Relaxed structures from a DFT study of Ga on Al's site next to interstitial N in AlN (P63mc)

They can include metastable forms and reference structures, such as a clean host or a free molecule. Learned potentials proposed many of the starting structures, and made any amorphous part.

A periodic cell (Al149GaN151, charge +3), relaxed in HSE06:
301
Lattice="15.5237 0 0 -7.7618 13.4439 0 0 0 14.9044" pbc="T T T"
Al 3.101 1.791 -0.001
Al 6.208 1.778 0.009
Al 9.314 1.776 0.01
Al 12.422 1.789 0
Al -1.548 4.481 0
Al 1.548 4.481 -0.001
Al 4.641 4.475 0.02
Al 7.761 4.48 0.046
Al 10.882 4.471 0.025
Al -3.089 7.179 0.014
Al 3.089 7.179 0.01
Al 6.205 7.172 0.043
Al 9.314 7.171 0.045
Al -4.643 9.87 0.013
Al 4.642 9.868 0.01
Al 7.758 9.878 0.024
Al -6.209 12.553 -0.001
Al 6.207 12.553 0
N 0 1.793 1.891
N 3.105 1.792 1.893
N 6.21 1.784 1.897
N 9.313 1.783 1.898
N 12.419 1.791 1.894
N -1.551 4.482 1.894
N 1.551 4.483 1.894
N 4.648 4.478 1.904
N 10.875 4.475 1.907
N -3.096 7.176 1.901
N 0 7.173 1.892
N 3.097 7.176 1.898
N -4.648 9.865 1.9
N -1.551 9.861 1.892
N 1.55 9.861 1.893
N 4.648 9.864 1.898
N 7.76 9.87 1.907
N -6.209 12.549 1.893
N -3.103 12.548 1.891
N 0 12.547 1.892
N 3.103 12.547 1.892
N 6.207 12.549 1.894
N 7.761 4.489 1.956
N 6.215 7.167 1.952
N 9.307 7.167 1.956
Al 1.55 0.899 2.479
Al 4.651 0.891 2.48
Al 7.761 0.887 2.484
Al 10.872 0.89 2.481
Al 13.973 0.898 2.479
Al 0 3.583 2.479
Al 3.091 3.578 2.484
Al 6.186 3.566 2.472
Al 9.335 3.565 2.473
Al 12.433 3.577 2.486
Al -1.542 6.272 2.481
Al 1.544 6.273 2.48
Al 4.63 6.266 2.474
Al 7.76 6.275 2.53
Al 10.895 6.265 2.472
Al -3.095 8.969 2.484
Al 0 8.965 2.478
Al 3.096 8.968 2.484
Al 6.202 8.99 2.474
Al 9.319 8.993 2.472
Al -4.655 11.662 2.48
Al -1.552 11.652 2.478
Al 1.551 11.651 2.478
Al 4.654 11.66 2.481
Al 7.761 11.668 2.485
N 1.55 0.899 4.375
N 4.649 0.892 4.377
N 7.761 0.895 4.382
N 10.874 0.89 4.378
N 13.973 0.898 4.376
N 0 3.583 4.376
N 3.097 3.582 4.381
N 6.18 3.56 4.365
N 9.342 3.558 4.365
N 12.427 3.58 4.382
N -1.542 6.27 4.377
N 1.545 6.27 4.377
N 4.623 6.263 4.367
N 10.904 6.262 4.366
N -3.102 8.965 4.381
N 0 8.964 4.377
N 3.103 8.964 4.383
N 6.2 8.998 4.367
N 9.322 9.002 4.365
N -4.656 11.663 4.377
N -1.552 11.652 4.376
N 1.552 11.652 4.377
N 4.656 11.66 4.378
N 7.761 11.662 4.38
N 7.762 6.274 4.545
Al 7.761 4.353 4.873
Al 6.097 7.235 4.889
Al 9.426 7.236 4.873
Al 0 1.793 4.96
Al 3.097 1.789 4.961
Al 6.197 1.765 4.96
Al 9.326 1.763 4.96
Al 12.426 1.788 4.961
Al -1.544 4.478 4.962
Al 1.545 4.478 4.962
Al 4.638 4.472 4.959
Al 10.885 4.469 4.956
Al -3.072 7.175 4.956
Al 0.002 7.173 4.959
Al 3.075 7.174 4.961
Al -4.637 9.886 4.957
Al -1.546 9.863 4.962
Al 1.547 9.862 4.962
Al 4.639 9.883 4.962
Al 7.759 9.882 4.956
Al -3.102 12.548 4.958
Al 0 12.541 4.962
Al 3.103 12.545 4.959
Al -6.21 12.557 4.961
Al 6.208 12.556 4.962
Al 7.766 6.273 6.601
N 7.761 4.44 6.796
N 6.187 7.183 6.813
N 9.35 7.193 6.798
N 0 1.793 6.858
N 3.103 1.795 6.86
N 6.208 1.787 6.863
N 9.317 1.783 6.862
N 12.42 1.793 6.861
N -1.552 4.48 6.861
N 1.553 4.481 6.861
N 4.661 4.484 6.865
N 10.861 4.482 6.863
N -3.093 7.173 6.857
N 0.003 7.174 6.856
N 3.102 7.171 6.862
N -4.65 9.866 6.857
N -1.55 9.861 6.863
N 1.552 9.86 6.863
N 4.655 9.861 6.863
N 7.759 9.857 6.86
N -6.212 12.549 6.86
N -3.102 12.548 6.855
N 0 12.546 6.863
N 3.103 12.544 6.856
N 6.21 12.549 6.861
Al 1.548 0.9 7.443
Al 4.646 0.89 7.433
Al 7.761 0.887 7.438
Al 10.879 0.886 7.434
Al 13.976 0.898 7.443
Al 0.001 3.581 7.443
Al 3.097 3.582 7.445
Al 6.2 3.572 7.421
Al 9.324 3.566 7.418
Al 12.428 3.579 7.444
Al -1.537 6.269 7.433
Al 1.544 6.27 7.436
Al 4.644 6.273 7.426
Al 10.891 6.273 7.407
Al -3.097 8.968 7.436
Al 0.001 8.963 7.442
Al 3.099 8.966 7.44
Al 6.205 8.974 7.426
Al 9.32 8.983 7.407
Al -4.656 11.666 7.432
Al -1.552 11.652 7.442
Al 1.553 11.651 7.442
Al 4.657 11.661 7.436
Al 7.761 11.661 7.444
N 8.249 5.955 8.88
N 1.547 0.9 9.341
N 4.634 0.886 9.333
N 7.76 0.903 9.35
N 10.892 0.879 9.335
N 13.978 0.898 9.341
N 9.341 3.539 9.343
N 0.002 3.579 9.342
N 3.109 3.587 9.347
N 6.196 3.562 9.339
N 12.422 3.581 9.346
N 10.948 6.247 9.324
N -1.522 6.26 9.334
N 1.535 6.263 9.336
N 4.614 6.272 9.343
N -3.112 8.96 9.349
N -0.001 8.961 9.344
N 3.107 8.961 9.35
N 6.191 8.995 9.343
N 9.321 9.029 9.319
N -4.657 11.682 9.333
N -1.556 11.654 9.343
N 1.553 11.654 9.343
N 4.658 11.672 9.336
N 7.76 11.652 9.346
N 7.391 6.442 9.37
Al 6.164 1.726 9.924
Al 9.36 1.71 9.931
Al 0 1.793 9.931
Al 3.09 1.791 9.93
Al 12.435 1.785 9.931
Al -1.54 4.471 9.93
Al 1.545 4.473 9.931
Al -3.007 7.17 9.931
Al 0.006 7.171 9.931
Al 3.03 7.17 9.931
Al -4.618 9.938 9.926
Al -1.544 9.865 9.931
Al 1.543 9.864 9.931
Al 4.619 9.922 9.931
Al -0.001 12.537 9.931
Al 3.106 12.542 9.931
Al -6.215 12.563 9.93
Al -3.104 12.551 9.93
Al 6.212 12.56 9.931
Al 4.638 4.473 9.953
Al 10.895 4.456 9.958
Al 7.751 9.888 9.956
Al 7.767 3.959 10.128
Al 5.826 7.389 10.103
Ga 9.765 7.429 10.133
N -0.001 1.793 11.828
N 3.105 1.793 11.826
N 6.212 1.806 11.821
N 9.311 1.804 11.825
N 12.417 1.792 11.827
N -1.553 4.483 11.827
N 1.552 4.483 11.827
N 4.66 4.486 11.846
N 10.863 4.484 11.848
N -3.116 7.166 11.826
N -0.001 7.172 11.826
N 3.11 7.169 11.827
N -4.669 9.852 11.823
N -1.557 9.859 11.825
N 1.551 9.86 11.826
N 4.662 9.855 11.827
N 7.76 9.854 11.848
N -6.21 12.547 11.826
N -3.105 12.549 11.825
N 3.102 12.548 11.826
N 6.208 12.547 11.827
N -0.002 12.551 11.825
N 7.762 4.476 11.863
N 6.194 7.178 11.878
N 9.319 7.173 11.921
Al 1.55 0.898 12.418
Al 4.648 0.893 12.421
Al 7.76 0.89 12.422
Al 10.874 0.891 12.423
Al 13.974 0.898 12.418
Al 0 3.583 12.418
Al 3.09 3.578 12.423
Al 12.435 3.576 12.425
Al -1.544 6.27 12.423
Al 1.543 6.271 12.423
Al -3.101 8.967 12.422
Al -0.002 8.965 12.418
Al 3.096 8.968 12.422
Al -4.658 11.662 12.421
Al -1.553 11.652 12.418
Al 1.55 11.652 12.418
Al 4.655 11.661 12.423
Al 7.76 11.668 12.424
Al 6.173 3.572 12.479
Al 9.348 3.571 12.482
Al 10.903 6.248 12.494
Al 4.622 6.257 12.478
Al 7.748 6.272 12.47
Al 6.207 8.999 12.479
Al 9.308 9.008 12.493
N 1.553 0.897 14.311
N 4.658 0.899 14.311
N 7.761 0.898 14.312
N 10.865 0.898 14.313
N 13.97 0.897 14.312
N 0 3.586 14.312
N 3.104 3.585 14.315
N 12.419 3.585 14.316
N -1.554 6.275 14.314
N 1.552 6.275 14.313
N 7.759 6.273 14.347
N -3.107 8.963 14.313
N -0.001 8.963 14.311
N 3.104 8.963 14.313
N -4.658 11.651 14.312
N -1.553 11.652 14.31
N 1.551 11.653 14.311
N 4.657 11.651 14.313
N 7.761 11.653 14.315
N 6.212 3.588 14.352
N 9.311 3.588 14.354
N 4.657 6.275 14.353
N 10.866 6.273 14.363
N 6.209 8.962 14.354
N 9.313 8.964 14.363
Al 0 1.793 14.9
Al 0 7.173 14.902
Al -1.549 9.862 14.901
Al 1.548 9.862 14.902
Al -3.103 12.548 14.901
Al -0.001 12.544 14.901
Al 3.102 12.547 14.902

A periodic cell (Al149GaN151, charge +2, net moment 1 μB), relaxed in HSE06:
301
Lattice="15.5237 0 0 -7.7618 13.4439 0 0 0 14.9044" pbc="T T T"
Al 0.025 1.832 0.002
Al 12.432 1.813 0.014
Al 6.237 7.123 -0.001
Al 1.546 9.84 0.01
Al 7.781 9.848 0.016
Al -6.159 12.548 0
Al 4.681 9.554 0.142
Ga 2.762 12.753 0.137
Al 6.489 12.694 0.182
N 0.001 1.794 1.9
N 3.107 1.792 1.893
N 6.214 1.79 1.888
N 9.327 1.785 1.887
N 12.424 1.787 1.909
N -1.55 4.482 1.893
N 1.555 4.482 1.892
N 4.659 4.481 1.892
N 7.764 4.478 1.891
N 10.868 4.48 1.89
N -3.103 7.17 1.893
N 0.003 7.17 1.892
N 3.106 7.174 1.894
N 6.213 7.17 1.897
N 9.315 7.169 1.893
N -4.655 9.859 1.893
N -1.549 9.859 1.89
N 1.562 9.86 1.905
N 7.76 9.862 1.913
N -6.207 12.545 1.898
N -3.1 12.548 1.89
N 0.016 12.541 1.884
N 4.662 9.831 1.964
N 3.117 12.544 1.965
N 6.245 12.566 1.993
Al 1.561 0.9 2.489
Al 4.659 0.897 2.481
Al 7.761 0.897 2.48
Al 10.876 0.931 2.54
Al 13.982 0.933 2.547
Al 0.004 3.595 2.487
Al 3.107 3.585 2.483
Al 6.21 3.584 2.481
Al 9.316 3.592 2.483
Al 12.422 3.599 2.485
Al -1.552 6.275 2.482
Al 1.549 6.27 2.484
Al 4.659 6.267 2.486
Al 7.77 6.267 2.486
Al 10.87 6.275 2.481
Al 3.087 8.943 2.535
Al 6.239 8.94 2.539
Al -3.103 8.96 2.481
Al -0.007 8.956 2.483
Al 9.327 8.956 2.487
Al -4.645 11.648 2.486
Al -1.555 11.647 2.481
Al 1.53 11.628 2.537
Al 4.684 11.638 2.538
Al 7.803 11.636 2.549
N 1.554 0.897 4.382
N 4.658 0.896 4.376
N 7.763 0.896 4.371
N 10.868 0.896 4.414
N 13.974 0.902 4.424
N 0.001 3.587 4.38
N 3.105 3.585 4.378
N 6.21 3.585 4.375
N 9.315 3.585 4.375
N 12.419 3.588 4.378
N -1.552 6.274 4.377
N 1.553 6.274 4.378
N 4.658 6.273 4.379
N 7.763 6.273 4.379
N 10.867 6.274 4.376
N -3.104 8.963 4.376
N -0.001 8.962 4.376
N 3.104 8.96 4.414
N 6.214 8.96 4.418
N 9.318 8.961 4.381
N 7.769 11.649 4.426
N -4.655 11.651 4.379
N -1.551 11.651 4.373
N 1.554 11.651 4.412
N 4.659 11.65 4.416
Al 0.015 1.803 4.981
Al 3.109 1.795 4.967
Al 6.206 1.795 4.963
Al 9.301 1.801 4.972
Al 12.422 1.811 4.987
Al -1.55 4.486 4.968
Al 1.554 4.482 4.968
Al 4.657 4.478 4.966
Al 7.76 4.48 4.965
Al 10.866 4.486 4.966
Al -3.104 7.17 4.965
Al -0.002 7.167 4.967
Al 3.104 7.155 4.977
Al 6.211 7.155 4.978
Al 9.318 7.167 4.968
Al 1.541 9.848 4.983
Al 7.777 9.849 4.991
Al -4.653 9.858 4.968
Al -1.555 9.858 4.965
Al 4.658 9.853 5.003
Al -3.104 12.55 4.965
Al 3.106 12.548 5.005
Al -6.193 12.555 4.982
Al -0.013 12.555 4.971
Al 6.215 12.55 5.004
N 0.008 1.798 6.87
N 3.104 1.794 6.863
N 6.205 1.795 6.859
N 9.301 1.801 6.859
N 12.419 1.806 6.869
N -1.552 4.483 6.864
N 1.552 4.481 6.863
N 4.655 4.48 6.862
N 7.758 4.483 6.86
N 10.864 4.483 6.862
N -3.106 7.17 6.861
N -0.002 7.168 6.862
N 3.103 7.16 6.866
N 6.207 7.162 6.868
N 9.313 7.169 6.864
N -4.657 9.86 6.864
N -1.556 9.859 6.86
N 1.542 9.851 6.866
N 4.655 9.864 6.909
N 7.769 9.853 6.875
N -3.108 12.55 6.86
N 3.104 12.547 6.911
N 6.202 12.545 6.911
N -6.203 12.554 6.87
N -0.014 12.555 6.858
Al 4.655 0.898 7.448
Al 7.751 0.902 7.447
Al 10.858 0.927 7.431
Al 13.975 0.92 7.44
Al 3.104 3.585 7.45
Al 6.206 3.586 7.447
Al 9.309 3.595 7.447
Al -1.555 6.275 7.449
Al 10.867 6.276 7.449
Al 3.086 8.946 7.439
Al 6.224 8.948 7.443
Al -3.107 8.961 7.448
Al -1.564 11.65 7.446
Al 1.52 11.642 7.428
Al 7.782 11.644 7.442
Al 1.558 0.901 7.457
Al 0.001 3.592 7.453
Al 12.418 3.6 7.454
Al 1.547 6.269 7.451
Al 4.655 6.267 7.454
Al 7.764 6.27 7.45
Al -0.014 8.955 7.451
Al 9.323 8.957 7.456
Al -4.653 11.65 7.452
Al 4.654 11.651 7.49
N 4.652 0.898 9.346
N 7.754 0.9 9.344
N 10.853 0.943 9.315
N 13.974 0.925 9.331
N 3.102 3.586 9.348
N 6.205 3.587 9.345
N 9.308 3.6 9.343
N 12.417 3.595 9.35
N -1.556 6.275 9.346
N 1.544 6.27 9.349
N 7.764 6.274 9.347
N 10.866 6.276 9.346
N 3.079 8.943 9.33
N 6.227 8.946 9.335
N -3.109 8.961 9.345
N -0.012 8.957 9.346
N -4.657 11.649 9.348
N -1.57 11.648 9.342
N 1.502 11.637 9.312
N 7.785 11.642 9.333
N 1.549 0.898 9.355
N -0.002 3.591 9.351
N 4.654 6.274 9.352
N 9.317 8.96 9.352
N 4.642 11.656 9.474
Al 2.994 12.607 9.817
Al 0.007 1.808 9.936
Al 3.104 1.796 9.934
Al 6.2 1.798 9.93
Al 9.293 1.818 9.92
Al 12.417 1.809 9.921
Al -1.554 4.488 9.934
Al 1.551 4.481 9.933
Al 4.653 4.479 9.933
Al 7.755 4.485 9.929
Al 10.863 4.489 9.931
Al -3.107 7.17 9.931
Al -0.008 7.166 9.932
Al 3.093 7.153 9.933
Al 6.214 7.154 9.931
Al 9.316 7.168 9.933
Al 4.652 9.766 9.863
Al -4.655 9.857 9.933
Al -1.562 9.856 9.929
Al 1.534 9.85 9.917
Al 7.771 9.853 9.93
Al -6.195 12.55 9.933
Al -3.113 12.551 9.93
Al -0.035 12.552 9.919
Al 6.283 12.592 9.854
Al 4.597 11.676 11.719
N 3.001 12.601 11.693
N -0.006 1.792 11.838
N 3.1 1.794 11.833
N 6.2 1.797 11.829
N 9.295 1.812 11.82
N 12.417 1.786 11.827
N -1.555 4.481 11.832
N 1.55 4.481 11.831
N 4.653 4.483 11.832
N 7.753 4.487 11.826
N 10.866 4.483 11.83
N -3.106 7.17 11.828
N -0.003 7.171 11.831
N 3.1 7.171 11.834
N 6.207 7.171 11.831
N 9.313 7.172 11.832
N 4.65 9.828 11.767
N -4.66 9.858 11.832
N -1.556 9.858 11.829
N 1.552 9.861 11.821
N 7.755 9.863 11.835
N -6.213 12.548 11.834
N -3.116 12.551 11.827
N -0.029 12.553 11.819
N 6.236 12.563 11.757
Al 1.552 0.899 12.415
Al 4.651 0.898 12.412
Al 7.749 0.903 12.401
Al 10.845 0.914 12.36
Al 13.969 0.894 12.408
Al -0.002 3.591 12.412
Al 3.102 3.586 12.415
Al 6.205 3.589 12.412
Al 9.307 3.602 12.404
Al 12.417 3.589 12.412
Al -1.556 6.275 12.414
Al 1.545 6.271 12.411
Al 4.655 6.272 12.413
Al 7.764 6.275 12.41
Al 10.868 6.277 12.414
Al -3.107 8.959 12.413
Al -0.006 8.96 12.41
Al 3.1 8.962 12.399
Al 6.208 8.959 12.399
Al 9.316 8.961 12.416
Al -4.658 11.648 12.41
Al -1.572 11.648 12.404
Al 1.523 11.658 12.356
Al 7.764 11.652 12.401
N 4.611 11.966 13.645
N 1.551 0.895 14.321
N 4.656 0.894 14.313
N 7.766 0.894 14.312
N 13.984 0.898 14.329
N 10.855 0.97 14.278
N 0 3.597 14.312
N 3.103 3.586 14.314
N 6.211 3.586 14.313
N 9.311 3.611 14.305
N 12.423 3.584 14.315
N -1.554 6.276 14.312
N 1.544 6.271 14.31
N 4.658 6.276 14.318
N 7.776 6.267 14.309
N 10.871 6.276 14.312
N 6.235 8.928 14.313
N -3.103 8.959 14.312
N 0.006 8.963 14.313
N 3.11 8.958 14.315
N 9.316 8.963 14.318
N -4.647 11.643 14.31
N -1.573 11.641 14.304
N 1.503 11.627 14.273
N 7.786 11.652 14.32
N 4.987 11.443 14.625
Al 3.11 1.797 14.902
Al 6.202 1.797 14.897
Al 9.278 1.857 14.894
Al -1.551 4.491 14.9
Al 1.554 4.483 14.901
Al 4.656 4.475 14.901
Al 7.758 4.486 14.9
Al 10.871 4.492 14.898
Al 3.087 7.134 14.901
Al -3.103 7.17 14.9
Al -0.006 7.167 14.899
Al 9.323 7.167 14.9
Al -4.649 9.853 14.901
Al -1.557 9.85 14.897
Al -3.109 12.548 14.899
Al -0.067 12.546 14.891

A periodic cell (Al149GaN151, charge +1, net moment 2 μB), relaxed in HSE06:
301
Lattice="15.5237 0 0 -7.7618 13.4439 0 0 0 14.9044" pbc="T T T"
Al 0.016 1.817 0.001
Al 3.107 1.799 0
Al 12.421 1.802 0.004
Al 4.653 4.477 0
Al 7.758 4.483 -0.001
Al 3.091 7.144 0.001
Al 6.241 7.113 0.005
Al 7.789 9.843 0.009
Al 1.545 9.852 0.004
Al -6.144 12.549 0.005
Al -3.108 12.55 -0.001
Ga 2.832 12.705 0.041
Al 4.715 9.584 0.137
Al 6.477 12.635 0.137
N 0.004 1.795 1.899
N 3.106 1.794 1.897
N 6.209 1.793 1.893
N 9.317 1.79 1.892
N 12.423 1.786 1.902
N -1.55 4.48 1.896
N 1.553 4.481 1.895
N 4.657 4.48 1.897
N 7.763 4.476 1.896
N 10.868 4.478 1.892
N -3.102 7.168 1.895
N 0.002 7.169 1.896
N 3.104 7.165 1.899
N 6.218 7.158 1.904
N 9.317 7.165 1.897
N -4.651 9.858 1.897
N -1.549 9.859 1.892
N 1.56 9.858 1.902
N 7.766 9.857 1.91
N -6.195 12.547 1.904
N -3.1 12.55 1.896
N 0.004 12.546 1.892
N 3.114 12.542 1.925
N 4.668 9.804 1.978
N 6.262 12.566 1.978
Al 1.559 0.898 2.49
Al 4.658 0.898 2.484
Al 7.759 0.898 2.481
Al 10.871 0.912 2.509
Al 13.982 0.922 2.527
Al 0.003 3.591 2.487
Al 3.105 3.585 2.486
Al 6.209 3.584 2.484
Al 9.316 3.588 2.485
Al 12.421 3.59 2.483
Al -1.551 6.273 2.484
Al 1.549 6.268 2.487
Al 4.659 6.267 2.49
Al 7.772 6.263 2.491
Al 10.872 6.271 2.483
Al 3.088 8.941 2.527
Al 6.243 8.933 2.537
Al -3.1 8.96 2.483
Al -0.003 8.959 2.483
Al 9.328 8.955 2.488
Al -4.643 11.648 2.491
Al -1.554 11.648 2.485
Al 1.541 11.639 2.509
Al 4.685 11.635 2.489
Al 7.805 11.637 2.537
N 1.553 0.896 4.385
N 4.656 0.897 4.38
N 7.76 0.897 4.375
N 10.868 0.896 4.394
N 13.974 0.903 4.409
N 0.001 3.586 4.382
N 3.104 3.586 4.382
N 6.209 3.586 4.38
N 9.315 3.585 4.378
N 12.42 3.587 4.378
N -1.551 6.273 4.38
N 1.552 6.273 4.382
N 4.658 6.273 4.385
N 7.765 6.271 4.385
N 10.869 6.273 4.379
N -3.103 8.961 4.379
N -0.001 8.961 4.378
N 3.1 8.957 4.409
N 6.221 8.955 4.416
N 9.32 8.959 4.383
N -4.653 11.65 4.385
N 4.661 11.649 4.385
N 7.774 11.645 4.416
N -1.552 11.65 4.378
N 1.553 11.651 4.394
Al 0.008 1.799 4.979
Al 3.106 1.794 4.97
Al 6.206 1.794 4.965
Al 9.307 1.797 4.966
Al 12.42 1.803 4.977
Al -1.551 4.483 4.969
Al 1.553 4.481 4.971
Al 4.656 4.479 4.97
Al 7.761 4.479 4.968
Al 10.867 4.483 4.967
Al -3.103 7.169 4.967
Al -0.001 7.168 4.969
Al 3.103 7.159 4.979
Al 6.212 7.157 4.982
Al 9.319 7.167 4.971
Al -4.652 9.857 4.971
Al -1.553 9.857 4.967
Al 1.544 9.853 4.977
Al 4.66 9.855 4.98
Al 7.777 9.85 4.991
Al -3.103 12.549 4.968
Al 3.109 12.545 4.979
Al 6.214 12.547 4.98
Al -6.197 12.552 4.982
Al -0.007 12.552 4.966
N 0.004 1.797 6.871
N 3.103 1.795 6.866
N 6.204 1.796 6.86
N 9.304 1.799 6.856
N 12.419 1.801 6.864
N -1.552 4.483 6.865
N 1.551 4.482 6.868
N 4.654 4.482 6.866
N 7.758 4.483 6.863
N 10.866 4.483 6.862
N -3.105 7.17 6.864
N -0.001 7.169 6.865
N 3.103 7.165 6.871
N 6.208 7.164 6.873
N 9.314 7.17 6.867
N -4.657 9.859 6.867
N -1.555 9.859 6.862
N 1.545 9.854 6.864
N 4.656 9.862 6.882
N 7.768 9.855 6.878
N 3.103 12.549 6.88
N 6.206 12.547 6.882
N -6.206 12.552 6.873
N -3.108 12.55 6.863
N -0.011 12.553 6.856
Al 4.654 0.898 7.449
Al 7.753 0.901 7.443
Al 10.86 0.916 7.43
Al 13.972 0.907 7.443
Al 6.206 3.587 7.449
Al 9.311 3.592 7.446
Al 3.096 8.957 7.443
Al 6.215 8.956 7.448
Al 1.532 11.647 7.43
Al 7.77 11.649 7.448
Al -1.56 11.651 7.446
Al 1.554 0.9 7.457
Al -0.001 3.589 7.455
Al 3.103 3.586 7.453
Al 12.418 3.593 7.452
Al -1.554 6.275 7.451
Al 1.549 6.272 7.455
Al 4.655 6.27 7.457
Al 7.763 6.273 7.454
Al 10.867 6.275 7.451
Al -3.105 8.962 7.451
Al -0.008 8.96 7.452
Al 9.32 8.959 7.459
Al -4.655 11.651 7.454
Al 4.655 11.652 7.465
N 4.651 0.899 9.346
N 7.751 0.902 9.338
N 10.855 0.931 9.316
N 13.97 0.91 9.338
N 6.204 3.589 9.346
N 9.308 3.599 9.341
N 12.417 3.592 9.348
N -1.555 6.275 9.348
N 7.761 6.277 9.349
N 10.866 6.276 9.348
N -3.107 8.962 9.348
N -0.007 8.961 9.348
N 3.093 8.957 9.338
N 6.216 8.958 9.343
N -1.567 11.65 9.341
N 1.516 11.644 9.316
N 7.769 11.648 9.343
N -4.66 11.65 9.349
N 1.548 0.899 9.354
N -0.002 3.588 9.353
N 3.101 3.587 9.351
N 1.548 6.274 9.353
N 4.653 6.276 9.354
N 9.315 8.962 9.355
N 4.644 11.659 9.394
Al 3.038 12.586 9.843
Al -0.001 1.799 9.937
Al 3.101 1.796 9.936
Al 6.2 1.798 9.93
Al 9.296 1.811 9.917
Al 12.415 1.801 9.922
Al -1.555 4.486 9.935
Al 1.55 4.483 9.936
Al 4.652 4.483 9.936
Al 7.755 4.486 9.93
Al 10.863 4.486 9.932
Al -3.106 7.171 9.933
Al -0.005 7.17 9.935
Al 3.098 7.167 9.937
Al 6.21 7.165 9.933
Al 9.315 7.17 9.936
Al 4.654 9.823 9.895
Al -4.657 9.859 9.936
Al -1.558 9.86 9.932
Al 1.543 9.858 9.922
Al 7.764 9.857 9.935
Al -6.205 12.55 9.933
Al -3.112 12.551 9.93
Al -0.025 12.554 9.917
Al 6.239 12.569 9.895
N 3.005 12.605 11.711
N -0.008 1.79 11.839
N 3.097 1.796 11.834
N 6.195 1.801 11.828
N 9.287 1.816 11.812
N 12.416 1.79 11.826
N -1.555 4.482 11.832
N 1.549 4.483 11.833
N 4.65 4.486 11.834
N 7.751 4.489 11.826
N 10.865 4.482 11.831
N -3.105 7.17 11.831
N -0.002 7.172 11.832
N 3.103 7.178 11.839
N 6.206 7.171 11.831
N 9.314 7.171 11.834
N -4.658 9.859 11.834
N -1.554 9.86 11.831
N 1.554 9.863 11.826
N 4.656 9.851 11.8
N 7.759 9.86 11.839
N -6.212 12.55 11.831
N -3.117 12.553 11.826
N -0.034 12.559 11.812
N 6.216 12.553 11.8
Al 4.586 11.693 12.021
Al 1.55 0.897 12.417
Al 4.649 0.899 12.414
Al 7.745 0.906 12.404
Al 10.837 0.927 12.37
Al 13.965 0.891 12.416
Al -0.003 3.588 12.414
Al 3.1 3.587 12.417
Al 6.203 3.591 12.414
Al 9.303 3.601 12.408
Al 12.417 3.587 12.414
Al -1.554 6.275 12.417
Al 1.548 6.275 12.414
Al 4.655 6.275 12.417
Al 7.762 6.275 12.413
Al 10.868 6.275 12.417
Al -3.105 8.961 12.417
Al -0.003 8.963 12.414
Al 3.106 8.971 12.416
Al 6.212 8.959 12.414
Al 9.318 8.96 12.42
Al -4.658 11.65 12.413
Al -1.572 11.653 12.408
Al 1.511 11.662 12.37
Al 7.766 11.651 12.414
N 4.258 11.882 13.887
N 1.554 0.896 14.322
N 4.652 0.897 14.315
N 7.751 0.903 14.311
N 13.979 0.881 14.33
N 10.828 1.01 14.276
N -0.001 3.591 14.314
N 3.101 3.587 14.317
N 6.206 3.589 14.315
N 9.305 3.614 14.307
N 12.426 3.584 14.315
N -1.551 6.273 14.315
N 1.547 6.272 14.314
N 4.658 6.272 14.322
N 7.78 6.258 14.311
N 10.875 6.272 14.314
N 6.259 8.892 14.318
N -3.099 8.956 14.314
N 0.004 8.957 14.315
N 3.121 8.963 14.33
N 9.329 8.954 14.319
N -4.634 11.643 14.311
N -1.582 11.645 14.307
N 1.434 11.628 14.276
N 7.848 11.644 14.318
N 5.112 11.389 14.668
Al 6.197 1.8 14.9
Al 9.273 1.851 14.899
Al -1.552 4.486 14.902
Al 1.551 4.482 14.903
Al 10.87 4.484 14.898
Al -3.101 7.168 14.902
Al -0.004 7.167 14.902
Al 9.326 7.162 14.902
Al -4.644 9.853 14.902
Al -1.554 9.855 14.898
Al -0.072 12.554 14.899
